{"formula": "RaHN", "sg": "I4mm", "case": "neutral Ra vacancy, 24-atom cell", "xc": "r2SCAN meta-GGA", "computed widest gap near the Fermi level [eV]": 1.087, "computed gap between filled and empty levels [eV]": 0.000}
{"formula": "LiC2HO2", "sg": "P-1", "case": "S_O (site 2 of 2), 1 in 16", "xc": "DD-r2SCANH", "computed widest gap near the Fermi level [eV]": 4.996, "computed gap between filled and empty levels [eV]": 4.996}
{"formula": "Ni2SiO4", "sg": "Fd-3m", "case": "Be substituting for Ni, 25% Be", "xc": "DFT (PBEsol)", "remark": "doubtful", "computed widest gap near the Fermi level [eV]": 0.812}
{"formula": "GaAl2B3N6", "sg": "Pm", "xc": "DFT (PBEsol)", "computed widest gap near the Fermi level [eV]": 2.909, "computed gap between filled and empty levels [eV]": 2.909}
{"formula": "BaCuBi", "sg": "P63/mmc", "xc": "HSE06 hybrid DFT", "computed widest gap near the Fermi level [eV]": 0.269, "computed gap between filled and empty levels [eV]": 0.269}
{"formula": "SrZrN2", "sg": "R-3m", "case": "neutral Sr vacancy, 52-atom cell", "xc": "HSE06 hybrid DFT", "computed widest gap near the Fermi level [eV]": 1.500, "computed gap between filled and empty levels [eV]": 0.000}
{"formula": "MgAg2GeS4", "sg": "I-4", "xc": "HSEsol", "computed widest gap near the Fermi level [eV]": 2.386, "computed gap between filled and empty levels [eV]": 2.386}
{"formula": "InGa2AlS6", "sg": "C2/c", "case": "V_S^0 (next to 1 Al, 1 Ga and 1 In), 40-atom cell", "xc": "vdW-DF", "computed widest gap near the Fermi level [eV]": 1.015, "computed gap between filled and empty levels [eV]": 1.015}
{"formula": "Rb4KH5", "sg": "R-3m", "case": "neutral Rb vacancy (site 2 of 2), 40-atom cell", "xc": "r2SCAN+D4", "computed widest gap near the Fermi level [eV]": 3.358, "computed gap between filled and empty levels [eV]": 0.000}
{"formula": "NaBaGaF6", "sg": "P312", "case": "Pb_Na, 1 in 6", "xc": "GW (G₀W₀@r2SCAN)", "computed widest gap near the Fermi level [eV]": 4.559, "computed gap between filled and empty levels [eV]": 3.573}
{"formula": "Zn4SeTe3", "sg": "P-43m", "case": "In_Zn, 1 in 16", "xc": "DFT-LDA", "computed widest gap near the Fermi level [eV]": 0.653, "computed gap between filled and empty levels [eV]": 0.000}
{"formula": "In4GaPAs4", "sg": "Cm", "xc": "HSE06 hybrid DFT", "computed widest gap near the Fermi level [eV]": 0.658, "computed gap between filled and empty levels [eV]": 0.658}
{"formula": "Mo3S3Se2Te", "sg": "P1", "case": "V_Mo^0 (next to 2 S, 2 Se and 2 Te), 36-atom cell", "xc": "r2SCAN+rVV10", "computed widest gap near the Fermi level [eV]": 0.211, "computed gap between filled and empty levels [eV]": 0.053}
{"formula": "vanadium(II) selenide", "sg": "Cmcm", "case": "Au_V, 1 in 16", "xc": "r2SCAN+D3(BJ)", "remark": "doubtful: the moment doesn't fit the electron count, so bands are partly filled on this k-mesh", "computed widest gap near the Fermi level [eV]": 1.013, "computed gap between filled and empty levels [eV]": 0.000}
{"formula": "Cd2Sn2PSb3", "sg": "C2", "xc": "HSE06 hybrid DFT", "computed widest gap near the Fermi level [eV]": 0.292, "computed gap between filled and empty levels [eV]": 0.292}
{"formula": "Ca2Ga2O5", "sg": "Ima2", "case": "Lu substituting for Ca, 25% Lu", "xc": "HSE06 hybrid DFT", "computed widest gap near the Fermi level [eV]": 3.419, "computed gap between filled and empty levels [eV]": 0.000}
{"formula": "AuGa5Te8", "sg": "C2", "case": "Te_i^0, 56-atom cell", "xc": "HSE06 hybrid DFT", "remark": "doubtful", "computed widest gap near the Fermi level [eV]": 0.449, "computed gap between filled and empty levels [eV]": 0.449}
{"formula": "delafossite copper indium oxide", "case": "Mo_Cu, 1 in 7", "xc": "HSE06 hybrid DFT", "computed widest gap near the Fermi level [eV]": 0.330, "computed gap between filled and empty levels [eV]": 0.330, "net spin moment of the cell [μB]": 4.999, "largest spin moment on one atom [μB]": 3.499}
{"formula": "lunar caustic", "sg": "R-3c", "case": "Cu_Ag, 1 in 6", "xc": "HSE06 hybrid DFT", "computed widest gap near the Fermi level [eV]": 2.084, "computed gap between filled and empty levels [eV]": 2.084}
{"formula": "CsSr2Nb3O10", "sg": "P4/mmm", "xc": "CAM-B3LYP", "computed widest gap near the Fermi level [eV]": 6.008, "computed gap between filled and empty levels [eV]": 6.008}
{"formula": "zinc monoxide", "sg": "P3m1", "xc": "B3PW91", "computed widest gap near the Fermi level [eV]": 2.715, "computed gap between filled and empty levels [eV]": 2.715, "lab value": "ZnO (wurtzite, P63mc): band gap = 3.37 eV"}
{"formula": "ZrSi2C3", "sg": "Pmm2", "case": "V_C^0 (site 3 of 4), 48-atom cell", "xc": "HISS", "computed widest gap near the Fermi level [eV]": 0.891, "computed gap between filled and empty levels [eV]": 0.891}
{"formula": "Rb3IrO4", "sg": "I4/mmm", "case": "Rh_Ir, 1 in 4", "xc": "r2SCAN meta-GGA", "computed widest gap near the Fermi level [eV]": 0.410, "computed gap between filled and empty levels [eV]": 0.016}
{"formula": "Cd3HgSe2Te2", "sg": "Cmm2", "case": "As substituting for Te, 1 in 8", "xc": "r2SCAN meta-GGA", "computed widest gap near the Fermi level [eV]": 0.470, "computed gap between filled and empty levels [eV]": 0.000}